SiCl adsorbed on the silicon-terminated (112) face of tetragonal MoSi₂ already carrying 4.8 silicon adatoms per square nanometer, slab cell with a surface area of 1.24 nm²; rev-vdW-DF2 (remark: this method missed its lab check on clean surfaces); formation energy referenced to gas-phase SiH₄, HCl and H₂: -1.55 eV